Calculated properties

With r2SCAN+rVV10, we obtain for L12 VIr₃(110) on fcc Au(111) a separation work of 3.26 J m-2, a minimum interfacial distance of 2.63 Å and a work function of VIr₃ minus that of Au of -0.427 eV. Calculations on AlB2-type YSi₂(11-20) on hexagonal BaAgSb(10-10) with r2SCAN+rVV10 (remark: this method failed a lab check: work of separation) yield a separation work of 0.815 J m-2. Calculations on rhombohedral Bi(0001) on tetragonal Hf₅Te₄(110) with r2SCAN+rVV10 yield a separation work of 0.525 J m-2, a minimum interfacial distance of 3.13 Å and a work function of Bi minus that of Hf₅Te₄ of 0.303 eV. With r2SCAN+rVV10, we obtain for InSe(0001) [P6₃/mmc] on cubic GaAs(111)B a separation work of 0.342 J m-2, a minimum interfacial distance of 2.53 Å and a dipole-induced potential shift at the interface of -0.561 eV. Calculations on wurtzite-stannite Cu₂MgSiSe₄(010) on hexagonal MnTe(10-10) with r2SCAN+rVV10 yield a separation work of 0.442 J m-2, a minimum interfacial distance of 2.68 Å and a dipole-induced potential shift at the interface of 0.482 eV. With r2SCAN+rVV10, we obtain for Amm2 BaTiO3(100) on R-3m Cs2O(10-14) a separation work of 2.12 J m-2, a minimum interfacial distance of 1.79 Å and a dipole-induced potential shift at the interface of 3.76 eV. With r2SCAN+rVV10, we obtain for Cmcm NbB(010) on I4/mmm Bi2O2Se(103) (remark: this method failed a lab check: work of separation) a separation work of 2.87 J m-2. With r2SCAN+rVV10, we obtain for cubic GeTe(110) on cubic ZnGa₂O₄(110), lattice match 2 a separation work of 1.02 J m-2 and a minimum interfacial distance of 1.84 Å. With r2SCAN+rVV10, we obtain for P-3m1 Zr5Te6(10-11) on P4/mbm V3B2(100) a separation work of 2.40 J m-2, a minimum interfacial distance of 2.31 Å and a work function of Zr₅Te₆ minus that of V₃B₂ of 0.527 eV. With r2SCAN+rVV10, we obtain for hexagonal PtSb(10-11) on orthorhombic K₂PtS₂(011) (remark: this method failed a lab check: work of separation) a separation work of 0.838 J m-2. With r2SCAN+rVV10, we obtain for cubic Mo₃Ga(100) on rhombohedral AlF₃(01-12) (remark: this method failed a lab check: work of separation) a separation work of 0.867 J m-2. Calculations on cubic BaF₂(110) on tetragonal CuGaSe₂(110) with r2SCAN+rVV10 yield a separation work of 0.442 J m-2, a minimum interfacial distance of 1.83 Å and a dipole-induced potential shift at the interface of -1.62 eV. Calculations on cubic TaN(100) on δ-NbN(100) with r2SCAN+rVV10 yield a separation work of 3.47 J m-2, a minimum interfacial distance of 2.21 Å and a work function of TaN minus that of NbN of -0.127 eV. With r2SCAN+rVV10, we obtain for tetragonal Ba₃In₂O₆(001) on cubic InP(100) a separation work of 0.930 J m-2, a minimum interfacial distance of 2.17 Å and a dipole-induced potential shift at the interface of -1.85 eV. Calculations on bcc Na(110) on cubic CoSi(110), lattice match 2 with r2SCAN+rVV10 yield a separation work of 1.53 J m-2, a minimum interfacial distance of 2.78 Å and a work function of Na minus that of CoSi of -2.16 eV. Calculations on 2H-AgAlO₂(10-10) on tetragonal CuInS₂(101) with r2SCAN+rVV10 yield a separation work of 0.731 J m-2, a minimum interfacial distance of 2.16 Å and a dipole-induced potential shift at the interface of -0.941 eV. Calculations on fcc Cu(100) on orthorhombic Si₂N₂O(110) with r2SCAN+rVV10 (remark: this method failed a lab check: work of separation) yield a separation work of 1.93 J m-2. With r2SCAN+rVV10, we obtain for cubic Cs₂GeF₆(111) on hexagonal ZnO(10-10) a separation work of 0.561 J m-2, a minimum interfacial distance of 2.36 Å and a dipole-induced potential shift at the interface of -1.86 eV. Calculations on Pm-3m BaZrO3(100) on Fd-3m Ge(110), fit 4 with r2SCAN+rVV10 yield a separation work of 0.694 J m-2, a minimum interfacial distance of 1.84 Å and a dipole-induced potential shift at the interface of -1.14 eV. Calculations on Ni(001) on GeO2(101) (rutile structure) with r2SCAN+rVV10 (remark: this method failed a lab check: a work of adhesion's change between two substrates) yield an ideal work of separation (W_sep) of 2.21 J m-2, a metal–substrate work of adhesion Wa (not exceeding 2σ_metal) of 2.21 J m-2 and a contact angle of 104 °. With r2SCAN+rVV10, we obtain for I41/amd Sn(101) on Pm-3m ErMg(110) a separation work of 2.12 J m-2, a minimum interfacial distance of 2.89 Å and a work function of Sn minus that of ErMg of 0.346 eV. With r2SCAN+rVV10, we obtain for tetragonal MnO₂(100) on cubic Cs₂SnCl₆(110) a separation work of 0.140 J m-2, a minimum interfacial distance of 3.12 Å and a dipole-induced potential shift at the interface of 0.185 eV. With r2SCAN+rVV10, we obtain for cubic ZnSe(110) on tetragonal AgInS₂(110) a separation work of 1.10 J m-2, a minimum interfacial distance of 2.29 Å and a dipole-induced potential shift at the interface of -0.145 eV. Calculations on P63/mmc Ru(0001) on Fd-3m LaRu2(111) with r2SCAN+rVV10 yield a separation work of 3.13 J m-2, a minimum interfacial distance of 2.60 Å and a work function of Ru minus that of LaRu₂ of 2.31 eV. Calculations on tetragonal TaO₂(100) on hexagonal Mg(0001) with r2SCAN+rVV10 yield a separation work of 1.13 J m-2, a minimum interfacial distance of 1.95 Å and a work function of TaO₂ minus that of Mg of 0.862 eV. With r2SCAN+rVV10, we obtain for cubic ScSe(100) on hexagonal Zr₅Ge₃(10-10) a separation work of 2.02 J m-2, a minimum interfacial distance of 2.75 Å and a work function of ScSe minus that of Zr₅Ge₃ of -0.553 eV. Calculations on fcc Pt(111) on rhombohedral In₆WO₁₂(0001) with r2SCAN+rVV10 (remark: this method failed a lab check: work of separation) yield a separation work of 1.24 J m-2. With r2SCAN+rVV10, we obtain for Fm-3m Ag(100) on Fm-3m RbH(100), fit 2 (remark: this method failed a lab check: work of separation) a separation work of 0.520 J m-2. With r2SCAN+rVV10, we obtain for hexagonal WB₂(0001) on spinel Mg₂GeO₄(111) (remark: this method failed a lab check: work of separation) a separation work of 3.48 J m-2. With r2SCAN+rVV10, we obtain for Au(111) on ZrSiO4(101) (zircon structure) (remark: this method failed a lab check: a work of adhesion's change between two substrates) an ideal work of separation (W_sep) of 0.890 J m-2, a metal–substrate work of adhesion Wa (not exceeding 2σ_metal) of 0.892 J m-2 and a contact angle of 106 °. With r2SCAN+rVV10, we obtain for hexagonal Co(10-11) on orthorhombic KNbO₃(010) (remark: this method failed a lab check: work of separation) a separation work of 1.15 J m-2. With r2SCAN+rVV10, we obtain for cubic Si(100) on cubic BaO(100), lattice match 2 a separation work of 0.950 J m-2, a minimum interfacial distance of 1.64 Å and a dipole-induced potential shift at the interface of 2.61 eV.